hydrogen-passivated silicon (110) surface, reaction H* + H* → H2(g) (recombinative desorption) at two bonded surface atoms (Si-H and Si-H), surface supercell of 1.25 nm² by transition-state theory on rev-vdW-DF2//r2SCAN+rVV10 (remark: r2SCAN+rVV10 missed its lab check on barriers) → lg(k/s⁻¹) at 400 °C -6.2, lg(k/s⁻¹) at 600 °C -1.6, lg(k/s⁻¹) at 800 °C 1.2, lg(k/s⁻¹) at 1000 °C 3.2
otherwise Cl-saturated Si(001)(2×1), reaction Cl* + H* → HCl(g) (recombinative desorption) at the two atoms of one dimer (Si-Cl and Ge-H), surface supercell of 2.36 nm² by transition-state theory on rev-vdW-DF2//r2SCAN+rVV10 (remark: r2SCAN+rVV10 missed its lab check on barriers; the products lie above the transition state) → lg(k/s⁻¹) at 400 °C -0.6, lg(k/s⁻¹) at 600 °C 2.6, lg(k/s⁻¹) at 800 °C 4.6, lg(k/s⁻¹) at 1000 °C 6.0
alpha-cristobalite SiO2 (101) surface, single silanol coverage 4.9 /nm², reaction O-SiH3* + H2O + H2O → O-SiH2(OH)* + H2 + H2O (co-reactant's ligand exchange; following O-H* + SiH3(NiPr2) → O-SiH3* + HNiPr2; the grafted Si is bonded to one O of the surface), surface supercell of 1.63 nm² by transition-state theory on HSE06-D3(BJ)//r2SCAN+rVV10 (remark: r2SCAN+rVV10 missed its lab check on barriers; a higher saddle may lie on the way) → log10(k/s⁻¹) from the adsorbed state at 100 °C -5.6, log10(k/s⁻¹) from the adsorbed state at 200 °C -2.0, log10(k/s⁻¹) from the adsorbed state at 300 °C 0.2, log10(k/s⁻¹) from the adsorbed state at 400 °C 1.8